{"compound": "the gas-phase protolysis Pt(CH3)2CpF + HF → Pt(CH3)CpF2 + CH4", "method": "ωB97X-D3(BJ)", "activation entropy at 298 K and 1 bar relative to the separated reactants on the singlet surface [J/(mol K)]": -138.3, "zero-point energy of the singlet transition state relative to the separated reactants [kJ/mol]": -2.6}
{"compound": "gas-phase addition of BCl3 to WOF4 to form W(BCl2O)ClF4", "method": "ωB97X-D3(BJ)", "activation entropy at 298 K and 1 bar relative to the separated reactants on the singlet surface [J/(mol K)]": -161.4, "zero-point energy of the singlet transition state relative to the separated reactants [kJ/mol]": 1.0}
{"compound": "gas-phase ligand exchange via proton transfer Ti(CH3)Cl3 + HN(CH3)2 → Ti(N(CH3)2)(CH3)Cl2 + HCl", "method": "ωB97X-D3(BJ)", "activation entropy at 298 K and 1 bar relative to the separated reactants on the singlet surface [J/(mol K)]": -147.5, "zero-point energy of the singlet transition state relative to the separated reactants [kJ/mol]": -13.4}
{"compound": "the gas-phase ligand exchange MoBr4 + SiH(CH3)3 → MoHBr3 + SiBr(CH3)3", "method": "ωB97X-D3(BJ)", "S(TS) − S(separated reactants) at 298 K and 1 bar on the triplet path [J/(mol K)]": -168.2, "change in zero-point energy on going from the free reactants to the triplet transition state [kJ/mol]": 4.1}
{"compound": "gas-phase Si2H6 activation by Cu(acac) leading to the oxidative addition product Cu(SiH3)2(acac)", "system": "acac: acetylacetonate", "method": "ωB97X-D3(BJ)", "activation entropy at 298 K and 1 bar relative to the separated reactants on the singlet surface [J/(mol K)]": -154.3, "zero-point energy of the singlet transition state relative to the separated reactants [kJ/mol]": 1.5}
{"compound": "gas-phase conversion of W(CH3)6 to W(SiH3)(CH3)5 via silylation by SiH4 with release of CH4", "method": "ωB97X-D3(BJ)", "activation entropy at 298 K and 1 bar relative to the separated reactants on the singlet surface [J/(mol K)]": -175.4, "zero-point energy of the singlet transition state relative to the separated reactants [kJ/mol]": 14.9}
{"compound": "gas-phase protolysis Nb((CH3)3CN)(N(CH3)2)3 + H2O2 → Nb((CH3)3CN)(N(CH3)2)2(OOH) + HN(CH3)2", "method": "ωB97X-D3(BJ)", "activation entropy at 298 K and 1 bar relative to the separated reactants on the singlet surface [J/(mol K)]": -183.2, "zero-point energy of the singlet transition state relative to the separated reactants [kJ/mol]": 1.3}
{"compound": "the gas-phase oxidative addition Rh(C2H4)Cp + SiHCl3 → RhH(SiCl3)(C2H4)Cp", "method": "ωB97X-D3(BJ)", "activation entropy at 298 K and 1 bar relative to the separated reactants on the singlet surface [J/(mol K)]": -172.3, "zero-point energy of the singlet transition state relative to the separated reactants [kJ/mol]": 1.8}
{"compound": "gas-phase reaction Sn(CH3)3I + HI → Sn(CH3)2I2 + CH4", "method": "ωB97X-D3(BJ)", "activation entropy at 298 K and 1 bar relative to the separated reactants on the singlet surface [J/(mol K)]": -150.5, "zero-point energy of the singlet transition state relative to the separated reactants [kJ/mol]": 2.4}
{"compound": "the gas-phase ligand exchange SiF4 + GeH4 → SiHF3 + GeH3F", "method": "ωB97X-D3(BJ)", "activation entropy at 298 K and 1 bar relative to the separated reactants on the singlet surface [J/(mol K)]": -121.4, "zero-point energy of the singlet transition state relative to the separated reactants [kJ/mol]": 6.4}
{"compound": "gas-phase reaction Al(CH3)(OH)Cl + H2O → Al(OH)2Cl + CH4", "method": "ωB97X-D3(BJ)", "activation entropy at 298 K and 1 bar relative to the separated reactants on the singlet surface [J/(mol K)]": -151.4, "zero-point energy of the singlet transition state relative to the separated reactants [kJ/mol]": -0.7}
{"compound": "gas-phase reaction Co(Me-amd)2 → Co(Me-amd)(CH3) + CH3NCNCH3", "system": "Me-amd: N,N'-dimethylacetamidinate", "method": "PBE0-D3(BJ)", "remark": "the same calculation in ωB97M-V missed its lab check on main-group barriers; the saddle lies below the separated products; a ground state's spin is unsure; a bond opens before this saddle, over an unknown barrier", "entropy change on activation at 298 K and 1 bar, one step [J/(mol K)]": 23}
{"compound": "homogeneous gas reaction Si(CH3)4 + CF3 → Si(CH2)(CH3)3 + CHF3 (abstraction route)", "method": "ωB97X-D3(BJ)", "entropy of activation at 298 K and 1 bar (doublet pathway, from separated reactants) [J/(mol K)]": -131.2, "ZPE contribution to ΔH‡ relative to the separated reactants on the doublet surface [kJ/mol]": -11.0}
{"compound": "the gas-phase protolysis Mo(CH2CHCH2)4 + CH3OH → Mo(CH2CHCH2)3(CH3O) + CH3CHCH2", "method": "ωB97X-D3(BJ)", "activation entropy at 298 K and 1 bar relative to the separated reactants on the singlet surface [J/(mol K)]": -158.8, "zero-point energy of the singlet transition state relative to the separated reactants [kJ/mol]": -9.0}
{"compound": "the gas-phase ligand exchange IrCl(CO)3 + Al(C2H5)3 → Ir(C2H5)(CO)3 + Al(C2H5)2Cl", "method": "ωB97X-D3(BJ)", "activation entropy at 298 K and 1 bar relative to the separated reactants on the singlet surface [J/(mol K)]": -220.6, "zero-point energy of the singlet transition state relative to the separated reactants [kJ/mol]": 9.6}
{"compound": "gas-phase ligand exchange via proton transfer Co(CH2CHCH2)(CO)3 + HN(CH3)2 → Co(N(CH3)2)(CO)3 + CH3CHCH2", "method": "ωB97X-D3(BJ)", "activation entropy at 298 K and 1 bar relative to the separated reactants on the singlet surface [J/(mol K)]": -179.8, "zero-point energy of the singlet transition state relative to the separated reactants [kJ/mol]": -9.6}